At the LC-ωPBE-D3(BJ)/SMD//B3LYP-D4 level, the aqueous oxidation of the Si-H bond of Si(OSiH3)(SiH3)2-H (a cluster model of silicon's native oxide) by H2O2 with NH3 (3 further explicit waters, etchant at 1 mol/L, its parts already together, multistep oxidation) (remark: this method missed its lab check; the change with temperature is unreliable) shows a lg(k/s⁻¹) per bond from Eyring theory at 80 °C and c(preassociated etchant) = 1 mol/L of -3.9.
At the LC-ωPBE-D3(BJ)/SMD//B3LYP-D4 level, Si-Ge bond breaking by HF(aq) in SiGe modeled as a Si(GeH3)(SiH3)(OH)-GeH3 cluster (explicit solvation by 3 further H2O, 1 mol dm⁻³ etchant, by an associative mechanism) (remark: this method missed its lab check; the change with temperature is unreliable; ωB97M-V's barriers for Ge and SiGe are far above those from measured etch rates) shows a log10 of the pseudo-first-order Eyring rate constant per bond in s⁻¹ at 80 °C and 1 mol/L etchant of -2.3.